Simulation summary

single layer of WSe₂, one impact of a neutral 50 eV Ar atom, incident along the surface normal, impact point 0.1 Å from the centre of the widest gap among the topmost atoms, path 1.81 Å from one top Se and 1.94 Å from another top Se, substrate at 0 K, snapshot at maximum force on the projectile / r²SCAN molecular dynamics (remark: one trajectory, not a mean) / instantaneous force on the projectile 15.9 eV/Å / distance between the projectile and the nearest Se atom 1.94 angstrom / depth of the incident particle beneath the highest host atom (negative when above) -0.57 angstrom / projectile kinetic energy Ek 34.41 eV
tetragonal α-cristobalite SiO₂(101) with 4.9 singly hydroxylated Si per nm², one impact of a neutral 50 eV Ar atom, incident along the normal, aimed at a point 0.1 Å from the highest Si atom, on a line that passes 0.87 Å from O at the top and 1.68 Å from H 0.1 Å above the top, slab at 0 K, at the moment of the greatest force on the projectile / r²SCAN molecular dynamics (remark: one trajectory, not a mean) / instantaneous force on the projectile 36.8 eV/Å / distance between the projectile and the nearest Si atom 1.59 angstrom / depth of the incident particle beneath the highest host atom (negative when above) 0.18 angstrom / projectile kinetic energy Ek 11.58 eV
NH₂/NH-terminated amorphous Si₃N₄ after structural rearrangement, one impact of a neutral 25 eV Cl atom, 0 K slab, normal-incidence trajectory whose line lies 1.12 Å from N 4.2 Å under the top and 0.41 Å from Si 5.2 Å under the top, taken at the projectile's force maximum / r²SCAN molecular dynamics (remark: one trajectory, not a mean; a learned potential made the glass) / instantaneous force on the projectile 27.8 eV/Å / distance between the projectile and the nearest Si atom 1.63 angstrom / depth of the incident particle beneath the highest host atom (negative when above) 3.85 angstrom / projectile kinetic energy Ek 8.11 eV
initially bare Cu(111), after adding 9.1 Cl per nm², one impact of a neutral 25 eV Ar atom, incident along the normal, aimed at a point 0.1 Å from the highest Cu atom, on a line that passes 1.83 Å from Cl 1.6 Å above the top and 1.97 Å from Cl 1.6 Å above the top, slab at 0 K, at the moment of the greatest force on the projectile / r²SCAN molecular dynamics (remark: one trajectory, not a mean) / instantaneous force on the projectile 26.0 eV/Å / projectile kinetic energy Ek 1.65 eV